Computed values

NiTi2NbN5 (P-1)
functional: r2SCAN meta-GGA
largest atomic magnetic moment: 1.42 Bohr magnetons
μ_0M_s: 0.00 T
ferromagnetic stabilization energy relative to the lowest competing magnetic order: -15 meV per magnetic atom

monoclinic La3Y2Si5 (C2/m)
functional: r2SCAN meta-GGA
remark: the magnetic order is undecided
magnetic moment: 0.06 μB per atom

rhombohedral SrMg(CO3)2 (R-3)
functional: r2SCAN meta-GGA
bulk modulus B0: 90 GPa

MnFe (P4/mmm)
functional: r2SCAN meta-GGA
largest atomic magnetic moment: 3.50 Bohr magnetons
μ_0M_s: 1.15 T
abs((N_↑ − N_↓)/(N_↑ + N_↓)) at EF: 29 %
ferromagnetic stabilization energy relative to the lowest competing magnetic order: -117 meV per magnetic atom

hexagonal YFe3Co2 (P6/mmm)
functional: r2SCAN meta-GGA
largest atomic magnetic moment: 2.84 Bohr magnetons
μ_0M_s: 1.45 T
abs((N_↑ − N_↓)/(N_↑ + N_↓)) at EF: 54 %
ferromagnetic stabilization energy relative to the lowest competing magnetic order: 167 meV per magnetic atom

triclinic BiAl3Te6 (P-1)
functional: r²SCAN+rVV10
average volume per atom: 34.0 Å^3/atom

monoclinic La2ScNi2PtC4 (P21/c)
functional: r2SCAN meta-GGA
average volume per atom: 15.4 Å^3/atom

trigonal GdY3COCl4 (P3m1)
functional: HSE06 hybrid DFT
calculated E_gap: 0.17 eV

monoclinic K3DyF6 (P21/c)
functional: the RPA on two polymorphs
random phase approximation correction to the energy above the starting structure: 0.0 meV/atom
energy above the starting polymorph (RPA): 0.0 meV/atom

monoclinic Cu2CoScO5 (C2/c)
functional: r²SCAN+U
average volume per atom: 10.8 Å^3/atom

Mo5P3 (I4/mcm)
functional: r²SCAN+rVV10
D_calc: 8.60 g/cm3
signed distance to the hull of all other phases (positive above): 165 meV/atom
cohesive energy Ec: 5.46 eV atom⁻¹
DOS at EF: 0.73 per eV per atom

triclinic Sr2IrSiSe6 (P-1)
functional: r2SCAN meta-GGA
magnetic moment: 0.00 μB per atom